Simulation summary

## Pm-3m PrB6(111) on I41/amd TbPO4(110)
r2SCAN+rVV10 results
remark: this method failed a lab check: work of separation
W_sep: 1.01 J/m^2

## HfS2(0001) (P-3m1)/TbAsO4(100) (I41/amd) stack
r2SCAN+rVV10 results
W_sep: 0.34 J/m^2
shortest nearest-neighbor distance across the interface: 2.93 Å
interfacial dipole energy: -0.20 eV

## Cd(0001) on Al2O3(0001) (corundum structure)
r2SCAN+rVV10 results
remark: this method failed a lab check: a work of adhesion's change between two substrates
W_sep: 0.81 J/m^2
min(W_sep, 2γ_metal): 0.81 J/m^2

## CuBSe2(101) (I-42d)/BaTiO3(11-20) (R3m) stack
r2SCAN+rVV10 results
W_sep: 0.95 J/m^2
shortest nearest-neighbor distance across the interface: 1.34 Å
interfacial dipole energy: 1.92 eV